Computed values

According to optB88-vdW//rev-vdW-DF2, the reaction AlH3(N(CH3)3)* → AlH3* + N(CH3)3* on Al-terminated θ-CuAl2(001) precovered with 1.1 acac per nm² (1.83 nm² cell, acac: acetylacetonate) (remark: the same calculation in rev-vdW-DF2 missed its lab check on clean surfaces' barriers; only an estimate, as no saddle converged) has an activation energy from the adsorbed reactant of 1.00 eV and a transition-state energy referenced to the vapor-phase reactant of -0.67 eV.